{"compound": "oxygen vacancy near the Si4O5N2/Si(001) interface", "system": "2.7 Å into the amorphous Si4O5N2 from interface 2, at a site bonded to 2 Si", "method": "HSE06 hybrid DFT", "remark": "one site in one model; one charge is only metastable; a lower state of another sort isn't counted; this method missed its lab check", "defect level (+2/0) above EV of a-Si4O5N2 [eV]": 1.81, "energy from the +2/0 transition level up to the amorphous Si4O5N2 CBM [eV]": 4.19}